SevenNet-0 (machine-learned potential) predicts that ordered Hf2Sn0.5Ge0.5 [P4/mcc] has a Voigt–Reuss–Hill shear modulus of 34.81 GPa, a polycrystalline Young's modulus (Hill) of 94.90 GPa, an elastic stiffness constant C11 of 153.3 GPa, an elastic stiffness constant C12 of 102.6 GPa, an elastic stiffness constant C13 of 95.33 GPa and an elastic stiffness constant C33 of 148.6 GPa.